r2SCAN+rVV10 gives orthorhombic Sr$_{2}$Sn(001) on top of TiO$_{2}$(100) [P4$_{2}$/mnm] a work of separation of 1.21 J/m², a shortest distance across of 2.21 Å and an interface dipole of -2.54 eV. r2SCAN predicts that ZrZn$_{2}$Sn (P4$_{2}$/mmc) has a bulk modulus of 104 GPa.